DFT results

Crystal  Space group  Method  Incompressibility [GPa]  measured
Mo2LaCaO7  C2/c  r2SCAN+U  168  -
Al4Y2Sr6O15  C2  DFT (r2SCAN)  103  -
TaMn2AlC2  P63/mmc  DFT (r2SCAN)  184  -
MnZnSe2  I-42d  DFT (r2SCAN)  58  Zn0.5Mn0.5Se (alloy): bulk modulus 55 GPa (ultrasonic)
FrNdMgPo3  Cmcm  r2SCAN+rVV10  19  -
PbGa4NaSb3  P-43m  r2SCAN+rVV10  46  -
ZnK2P  R-3m  DFT (r2SCAN)  15  -
Al2Sr3P4  C2/c  DFT (r2SCAN)  56  -
eta-carbide Mn3Mo3C  -  DFT (r2SCAN)  182  -
Ti4GeSi7  P-1  DFT (r2SCAN)  132  -
TcFe2B  Cmcm  DFT (r2SCAN)  241  -
Pt3Mn2S6  R-3m  DFT (r2SCAN)  42  -
Al7Co2Fe5  P2/m  DFT (r2SCAN)  147  -
zinc monoxide (ZnO)  Pa-3  DFT (r2SCAN)  144  ZnO (zincite, P63mc): bulk modulus 141.1 GPa (adiabatic)
Be4As2S  P3m1  r2SCAN+rVV10  87  -
AlRh4FeSc2B2  P4/mbm  DFT (r2SCAN)  212  -